VMoWS₄ in #8 | DFT (PBEsol) (remark: not the ground state) | excess enthalpy over a mechanical mixture of C2/m VMo₂S₄ and C2/m VW₂S₄: -1.727 meV atom⁻¹ | Poisson's ratio ν_H in the Hill approximation: 0.183 | isotropic aggregate V_P: 5.356 km s⁻¹ | transverse acoustic velocity v_T in polycrystalline form: 3.336 km s⁻¹ | θ_D^el: 440.8 K